Within r2SCAN, S diffusion along the Σ9 (114)[1-10] symmetric tilt grain boundary in fcc Rh (remark: this method missed its lab check) is found to have a sum of migration energy along [1-10] and any defect formation energy of 1.01 eV, a sum of migration energy along [22-1] and any defect formation energy of 2.15 eV, a change in diffusion activation energy from bulk to boundary (direction of lowest activation energy) of -1.16 eV and a Q_gb,min − Q_bulk + E_seg of -2.17 eV.

Within PBEsol, diffusion of In along the (10-11)[1-210] symmetric tilt GB in hcp Ru (remark: the same calculation in r2SCAN missed its lab check) is found to have a sum of migration energy along [1-210] and any defect formation energy of 3.75 eV, a sum of migration energy along [10-1-2] and any defect formation energy of 4.54 eV, a change in diffusion activation energy from bulk to boundary (direction of lowest activation energy) of -1.29 eV and a Q_gb,min − Q_bulk + E_seg of -1.65 eV.

F diffusion along the Σ5 (210)[001] symmetric tilt grain boundary in fcc Ir was studied in PBEsol (remark: the same calculation in r2SCAN missed its lab check), where its sum of migration energy along [001] and any defect formation energy equals 1.43 eV, its sum of migration energy along [1-20] and any defect formation energy equals 1.52 eV, its change in diffusion activation energy from bulk to boundary (direction of lowest activation energy) equals -1.84 eV and its Q_gb,min − Q_bulk + E_seg equals -3.27 eV.

Cl diffusion along the coincidence interface of Cu(111) with Si-terminated 3C-SiC(111) (matched at 13:9 surface cells, rotated by 13.9°, SiC strained by -1.4% and -1.4%) was studied in RPBE (remark: the same calculation in r2SCAN missed its lab check; an idealized interface), where its sum of migration energy along [-101] and any defect formation energy equals 2.36 eV, its sum of migration energy along [1-21] and any defect formation energy equals 2.36 eV, its change in diffusion activation energy from bulk to boundary (direction of lowest activation energy) equals 1.12 eV and its Q_gb,min − Q_bulk + E_seg equals -0.35 eV.

B diffusion along the Σ19 (116)[1-10] symmetric tilt grain boundary in bcc Mo was studied in r2SCAN (remark: this method missed its lab check), where its sum of migration energy along [1-10] and any defect formation energy equals 1.37 eV.

Within PBEsol, Cl diffusion along the fcc Cu Σ3[1-10](112) STGB (remark: the same calculation in r2SCAN missed its lab check) is found to have a sum of migration energy along [11-1] and any defect formation energy of 1.37 eV.

Within PBEsol, F diffusion along the coincident-site Cu(111)/TaN(0001) heterointerface (N-terminated, WC-type TaN) (4:3 lattice match, 30° rotation, strains of -0.6% and -0.6% in TaN) (remark: the same calculation in r2SCAN missed its lab check; an idealized interface) is found to have a sum of migration energy along [-101] and any defect formation energy of 0.91 eV and a sum of migration energy along [1-21] and any defect formation energy of 0.91 eV.

Within r2SCAN, N diffusion along the coincidence interface of Mo(001) with TiN(001) (8:9 lattice match, 45° rotation, strains of -0.7% and -0.7% in TiN) (remark: this method missed its lab check; an idealized interface) is found to have a sum of migration energy along [010] and any defect formation energy of 1.38 eV, a sum of migration energy along [-100] and any defect formation energy of 1.38 eV, a change in diffusion activation energy from bulk to boundary (direction of lowest activation energy) of 0.59 eV and a Q_gb,min − Q_bulk + E_seg of -1.40 eV.